r2SCAN+SOC run on TaNbO5 [#9], electrons as charge carriers finished: S at carrier concentration 1e+18 cm⁻³ and T = 900 K = -733 μV/K, S at carrier concentration 1e+19 cm⁻³ and T = 900 K = -535 μV/K, S at carrier concentration 1e+20 cm⁻³ and T = 900 K = -340 μV/K, S at carrier concentration 1e+21 cm⁻³ and T = 900 K = -164 μV/K
r2SCAN+U run on CoFeF6 [#2] (remark: has imaginary modes) finished: min. phonon freq. (imag. as negative) = -107 cm-1, ω_max = 658 cm-1, maximum longitudinal phonon frequency at the Gamma point = 658 cm-1